First-principles data

crystal & symmetry & theory & static dielectric constant & experiment \\
\hline
Cl4 Cs6 O1 & R-3c & r2SCAN and r2SCAN+rVV10 & 6.7 & - \\
orthorhombic Y2Mo3O12 & Pbcn & DFT-r2SCAN & 7.0 & - \\
Ga2 Se4 Te1 & I4/m & r2SCAN and r2SCAN+rVV10 & 18.2 & - \\
alpha-Sm2Mo3O12 & - & DFT-r2SCAN & 11.5 & Sm2Mo3O12 (phase not stated): static permittivity = 12 (298 K) \\
Al2 Cs3 F9 & P63/mmc & DFT-r2SCAN & 6.3 & - \\
Au3 P11 & Cm & DFT-r2SCAN & 14.4 & - \\
P5 Sb1 & Cm & r2SCAN and r2SCAN+rVV10 & 12.6 & - \\
βII-Li2ZnSiO4 & - & DFT-r2SCAN & 6.2 & - \\
gamma-LiFeO2 & - & r2SCAN+U and HSE06 & 28.2 & - \\
CsK2PdF5 & P4/mbm & DFT-r2SCAN & 6.4 & - \\
Zn2GeSiP4 & I-4 & DFT-r2SCAN & 11.7 & - \\
P2 Se6 Sn2 & P21/c & r2SCAN and r2SCAN+rVV10 & 41.3 & - \\
MgHg2Te3 & Cc & r2SCAN and r2SCAN+rVV10 & 15.4 & - \\
Ba2 Bi1 O1 Sb1 Sr2 & I4mm & r2SCAN and r2SCAN+rVV10 & 22.5 & - \\
Ba3 Ca2 Ge2 N6 & C2/c & DFT-r2SCAN & 19.7 & - \\
Fe2 Ge1 O5 & P-1 & r2SCAN+U and HSE06 & 14.2 & - \\